Formula; Symmetry; System; Method; Remark; Result
MgO (rock salt) with 2 of Mg substituted by Ti plus 2 Mg-site vacancies in 16 formula units; -; most stable configuration found, cell and ions fully relaxed, C2/m symmetry; r2SCAN+rVV10; not checked against measurements; "share of O in the valence band edge 0.96; share of Ti in the conduction band edge 0.89; share of O in the conduction band edge 0.10"
alpha-gallium nitride; -; Li at an interstitial site paired with P incorporated on the N sublattice, charge state +1; r2SCAN; such values missed their lab check, which had only other elements; "initial-state Ga 2p binding-energy shift from the perfect crystal (mean over 2 atoms 1.9 Å from the defect's centre) 0.79 eV; initial-state Ga 2p binding-energy shift from the perfect crystal (one atom 2.6 Å from the defect's centre) 0.76 eV; initial-state Ga 2p binding-energy shift from the perfect crystal (one atom 2.9 Å from the defect's centre) 0.71 eV; initial-state Ga 2p binding-energy shift from the perfect crystal (one atom 3.0 Å from the defect's centre) 0.44 eV; initial-state Ga 2p binding-energy shift from the perfect crystal (one atom 3.3 Å from the defect's centre) 0.42 eV; initial-state Ga 2p binding-energy shift from the perfect crystal (mean over 2 atoms 3.5 Å from the defect's centre) 0.57 eV"
gaseous PtI; -; name: platinum monoiodide; G0W0@ωB97X-D3(BJ)//ωB97X-D3(BJ); not checked against measurements; "binding energy of occupied level 7 (counted from the highest, with levels of like energy grouped) 11.6 eV; binding energy of occupied level 8 (counted from the highest, with levels of like energy grouped) 12.3 eV; binding energy of occupied level 9 (counted from the highest, with levels of like energy grouped) 20.6 eV"
HfZrO4; Pc; Si on Hf's site next to W on Hf's site, polar orthorhombic phase, Hf and Zr in alternate (001) planes, charge 0, spin 1, about C1 symmetry, nucleus: O with 1 W at 2.06 Å, 1 Hf at 2.10 Å and 1 Zr at 2.14 Å, 2.06 Å from the atom with the most spin; HSE06; -; "principal ¹⁷O hyperfine value (smallest in size) -0.41 MHz; principal ¹⁷O hyperfine value (middle in size) 1.00 MHz; principal ¹⁷O hyperfine value (largest in size) 6.90 MHz; core-polarization part of the isotropic ¹⁷O hyperfine coupling 1.69 MHz"